Computed values

MS1 predicts that TlTeS [P1] (biaxially strained by +0.75% in the (001) plane) has a volume of 33 Å³ per atom.
HISS predicts that Al2Co [P4/mmm] has a volume of 14 Å³ per atom.
SCAN+rVV10 predicts that HfZr2S6 [P-31m] has a volume of 23 Å³ per atom.
DFT (PBEsol) predicts that Ba3Hf2SnO9 [P-3m1] has a volume of 14 Å³ per atom.
hybrid DFT (HSE06) predicts that CaMgBi [I4/mmm] has a volume of 28 Å³ per atom.
HSE12s gives L12 PtPd3 [Pm-3m] a volume of 15 Å³ per atom.
DFT (r2SCAN) predicts that IrAgCu2Al4 [P3m1] has a volume of 15 Å³ per atom.
DFT (PBEsol) predicts that CoAgTe4 [P2/m] (at 1 gigapascals) has a volume of 23 Å³ per atom.